Simulation summary

According to DFT (r2SCAN), V₂Pd₄Au₃ (No. 12) has a states at the Fermi level of 0.63 per eV per atom.
At the r2SCAN+rVV10 level, ordered Ba₁.₅Ca₀.₅Sb (No. 71) shows a states at the Fermi level of 0.37 per eV per atom.
According to DFT (r2SCAN), TmZnGa (No. 194) has a states at the Fermi level of 0.37 per eV per atom.
According to DFT (r2SCAN), Y₃GeO₂ (No. 71) has a states at the Fermi level of 0.37 per eV per atom.
At the DFT (r2SCAN) level, ZrCoCuIn (No. 216) shows a states at the Fermi level of 0.38 per eV per atom.
According to DFT (r2SCAN), Zr2NbC3 (Pnma) has a states at the Fermi level of 0.25 per eV per atom.
At the DFT (r2SCAN) level, Sc₅GeS₄ (No. 87) shows a states at the Fermi level of 0.41 per eV per atom.
At the DFT (r2SCAN) level, Ca2Pd3Al9 (C2/c) shows a states at the Fermi level of 0.17 per eV per atom.
At the DFT (r2SCAN) level, Li2CuAs (P63/mmc) shows a states at the Fermi level of 0.084 per eV per atom.
At the r2SCAN+U level, Mn₇Sb(PO₄)₁₂ (No. 1) shows a states at the Fermi level of 0.30 per eV per atom.
At the DFT (r2SCAN) level, Ni12Al3As (P4/mmm) shows a states at the Fermi level of 0.50 per eV per atom.
According to DFT (r2SCAN), LaCoPdGe2 (I-4m2) has a states at the Fermi level of 0.39 per eV per atom.